Calculated properties

formula & system & theory & remark & ΔE$_B$(O 1s, initial state) with respect to the pristine-film O average [eV] & initial-state chemical shift of the O 1s XPS binding energy from the same atom's defect-free value [eV] \\
\hline
amorphous InGaZnO4 (cooled at 270 K/ps) & O atom (bonded to 1 In, 1 Ga and 1 Zn; 1.98 Å from the defect) at interstitial H (charge +1; as a hydroxyl; nearest metals Zn at 2.3 Å, In at 2.5 Å, Zn at 2.8 Å, In at 2.9 Å and Zn at 3.1 Å) & DFT-r2SCAN & not checked against measurements; a learned potential made the glass; without the cell's charged background, about 0.2 eV higher per unit of positive charge; with the core hole its sign may differ & 0.45 & 0.29 \\